## reaction Ru(dmbd)* → Ru* + dmbd* on Al/Ru-terminated RuAl(110), dmbd: 2,3-dimethylbutadiene
harmonic transition-state theory on r²SCAN+rVV10//rev-vdW-DF2 results
remark: the same calculation in rev-vdW-DF2 missed its lab check on barriers; a much lower path may exist; DFT didn't follow the whole path; the slab's lower magnetic state isn't used
log10 of the forward rate coefficient in s⁻¹ at 200 °C: -0.7
log10 of the forward rate coefficient in s⁻¹ at 300 °C: 1.2
log10 of the forward rate coefficient in s⁻¹ at 400 °C: 2.6
log10(k_rev/s⁻¹) at 300 °C, per site at unit coverages: 4.2

## ZnO (zinc oxide), H–Sn complex (H_{i}–Sn_{Zn}), spin state with total moment 1 μB for defect charge +2 and 0 μB for defect charge +1
hybrid DFT (HSE06) results
remark: one charge is never the lowest (negative U); the pair isn't bound at some charges; such energies were too low in their lab check
vertical emission energy for radiative electron capture at charge state +2: 0.75 eV
vertical optical transition energy for electron ionization at q = +1: 2.47 eV
vertical photoluminescence energy for hole capture at charge +1: 0.07 eV
vertical absorption energy for exciting a valence band electron to the defect at charge +2: 1.79 eV

## I adatom on Ru(0001) already carrying 2.0 CH2CHCHCH2 species/nm², slab cell with a surface area of 1.02 nm²
rev-vdW-DF2 results
closest I(ads)–Ru(surf) contact: 2.75 Å

## rutile GeO2 (space group P42/mnm), Sc on Ge's site, charge 0, spin 1/2, about Cs symmetry, nucleus: Ge with 6 O at 1.88 to 1.91 Å, 4.32 Å from the atom with the most spin, mean of 2 alike
r²SCAN on HSE06 geometries results
germanium-73 quadrupole coupling constant (QCC): 15.6 MHz
Voronoi atomic spin population ρ: -0.001 electrons

## gas-phase addition reaction between W((CH3)3CN)2(N(CH3)2)2 and CH3OH that gives W((CH3)3CNH)((CH3)3CN)(N(CH3)2)2(CH3O)
r²SCAN-D4//ωB97X-D3(BJ) results
remark: not checked against measurements
singlet TS enthalpy relative to isolated reactants (T = 298 K): 15.0 kJ/mol

## MgO (magnesium oxide), vacancy–B complex (V_{O}–B_{Mg}), charge 0, Cs symmetry, local vibrational mode: the highest of 2
DFT (r2SCAN) results
proportion of the vibrational mode's kinetic energy localised on the boron of the defect: 0.52
mode kinetic energy fraction on O at 1.52 Å from the defect B atom (higher value of 2 such neighbors): 0.16
proportion of the vibrational mode's kinetic energy carried by an O neighbour 1.52 Å away from the B of the defect (lesser share of 2 such neighbours): 0.12
angle between ⟨111⟩ and the displacement of the defect B atom: 17 deg

## an O vacancy near the interface of HfO2 on Ge(001), 3.5 Å into the amorphous HfO2 from interface 2, the lower (001) face of Ge against HfO2, at a site bonded to 3 Hf
TASK results
remark: one site in one model; the defect moves or rebonds away from this site; a lower structure may be missing; the same calculation in HSE06 missed its lab check
+2/0 CTL with respect to the VBM of Ge: 0.46 eV

## bilayer of GaSe-type Ga2SSe (Se-Ga-Ga-S from the bottom) on SnS2 in AbC BccB stacking, bottom-up stacking notation, uppercase anions, strained into a commensurate 1×1 cell
optB86b-vdW results
remark: not checked against measurements; sensitive to the choice of valence shells
energy relative to AbC AbbA stacking: 2.38 meV per unit cell
interlayer separation measured between the facing planes of atoms: 3.115 Å